According to PBEsol, monoclinic intermetallic Pt3Co2Al5 in C2/m, no. 12 has a density of states within about 0.2 eV of the Fermi level of 0.430 states/eV per atom.

At the rSCAN level, β-chromium orthophosphate (-3% biaxial strain in the (001) plane) (remark: not the ground state) shows a net moment of 0.50 μB per atom.

At the PBE level, monoclinic titanium platinum nickel silicide TiPt2NiSi4 in Pm, no. 6 shows a density of states within about 0.2 eV of the Fermi level of 0.566 states/eV per atom.

According to SevenNet-0 (machine-learned potential), trigonal C2 Nb1 Si1 in P3m1, no. 156 has a volume of 12.3 Å³ per atom.